First-principles data

orthorhombic TiSnBa2O6 (space group Amm2), +1.5% strain along the [001] axis, no transverse cell relaxation
functional: GGA-PBE
electron effective mass m*: 0.45 m₀

InAlP2 (space group P3m1)
functional: DFT-LDA
electron effective mass m*: 0.37 m₀

monoclinic SnY2SiO7 (space group Cm), same cell size and shape as Y2GeSiO7
functional: GGA-PBEsol
electron effective mass m*: 0.50 m₀

gamma-HMnO2, under 8 GPa
functional: MS2
electron effective mass m*: 1.64 m₀

rhombohedral InYSc2O6 (space group R3), biaxial ε_∥ = +1%, (0001) plane
functional: DFT-LDA
electron effective mass m*: 0.52 m₀

monoclinic Ta2HfMgO8 (space group P2)
functional: GGA-PBEsol
electron effective mass m*: 1.23 m₀

rhombohedral AlBiO3 (space group R3m)
functional: GGA-PBEsol
electron effective mass m*: 0.26 m₀

GaAl3O6 (space group R3)
functional: PBE+D3(BJ)
electron effective mass m*: 0.38 m₀

high quartz (SiO2), biaxial ε_∥ = -1.2%, (0001) plane
functional: r²SCAN
electron effective mass m*: 0.52 m₀
experimental value: SiO2 (amorphous): electron mass = 0.5 m_e (film, tunnelling effective mass, thermally grown thin oxide, Fowler-Nordheim tunnelling)

BaSr2P2O8 (space group R-3m), +4.5% biaxial strain in the (0001) plane
functional: r²SCAN
electron effective mass m*: 0.43 m₀

orthorhombic B2Al3P2As3 (space group Imm2)
functional: GGA-PBEsol
electron effective mass m*: 0.34 m₀

orthorhombic HInO2 (space group Pmn21)
functional: GGA-PBE
electron effective mass m*: 0.24 m₀

BiS2 (space group C2/m), +0.8% uniaxial strain along [100]
functional: GGA-PBE
electron effective mass m*: 0.36 m₀

tetragonal HgLi2I4 (space group I-4)
functional: revPBE+D3(BJ)
electron effective mass m*: 0.42 m₀

orthorhombic ordered Hf0.75Zr0.25O2 (space group Cmmm)
functional: r²SCAN
remark: doubtful
electron effective mass m*: 0.99 m₀

Na2BaMgPNO8 (space group P3)
functional: rev-vdW-DF2
electron effective mass m*: 0.57 m₀

Sn2GeSiO8 (space group I-4), -0.75% biaxial strain in the (100) plane
functional: PBEsol+D3
electron effective mass m*: 0.20 m₀

orthorhombic ordered W0.25Mo0.75S2 (space group Pmm2), biaxial ε_∥ = +1%, (010) plane
functional: PBE+D3(BJ)
remark: doubtful
electron effective mass m*: 0.70 m₀

rhombohedral PbMgSe2 (space group R3m)
functional: GGA-PBEsol
electron effective mass m*: 0.48 m₀

RuFeS4 (space group P2/m)
functional: GGA-PBE
electron effective mass m*: 0.59 m₀

trigonal ordered MgS0.5Se0.25Te0.25 (space group P3m1)
functional: GGA-PBEsol
electron effective mass m*: 0.23 m₀

tetragonal GaYO3 (space group I4/mcm)
functional: GGA-PBEsol
electron effective mass m*: 0.80 m₀

tetragonal ordered Zr0.75Ti0.25O2 (space group I-42m), biaxial ε_∥ = +0.75%, (001) plane
functional: GGA-PBE
remark: doubtful
electron effective mass m*: 2.64 m₀

YSb5O12 (space group R-3m)
functional: GGA-PBE
electron effective mass m*: 1.24 m₀

cubic ordered Ba0.5Sr0.5ZrO3 (space group Fm-3m)
functional: GGA-PBEsol
electron effective mass m*: 0.49 m₀

PtTe2, 2D sheet, +2.25% uniaxial strain along the shortest lattice vector
functional: GGA-PBEsol
remark: doubtful
electron effective mass m*: 0.19 m₀

orthorhombic Al2InP3 (space group Cmc21), -2.25% biaxial (001) strain at constant perpendicular cell length
functional: GGA-PBE
remark: doubtful: the k-points may have missed a band edge, or a crossing of bands
electron effective mass m*: 0.33 m₀

trigonal ordered Ga0.5Al0.5N (space group P3m1), biaxial ε_∥ = -1.6%, (0001) plane
functional: GLLB-SC
electron effective mass m*: 0.29 m₀

SCl (space group Aea2)
functional: DFT-LDA
remark: doubtful: it relaxed to a cell whose proportions differ from the given one's by over 8%
electron effective mass m*: 1.28 m₀

In2Ga3AlN6 (space group P3m1)
functional: r²SCAN
electron effective mass m*: 0.13 m₀

HfZrS4, sheet, +2.4% uniaxial strain along a shortest lattice vector, other dimensions held
functional: DFT-LDA
remark: doubtful
electron effective mass m*: 0.41 m₀

rock-salt AgBr, biaxial ε_∥ = -1%, (111) plane
functional: GGA-PBEsol
electron effective mass m*: 0.18 m₀
experimental value: unstrained AgBr (Fm-3m): electron mass = 0.289 m_e (polaron mass, cyclotron resonance)